| Crystal | Symmetry | Method | ΔE_f [eV per atom] |
|---|---|---|---|
| Ce2Zn17 | R-3m | PET-OMat-S (machine-learned potential) | -0.24 |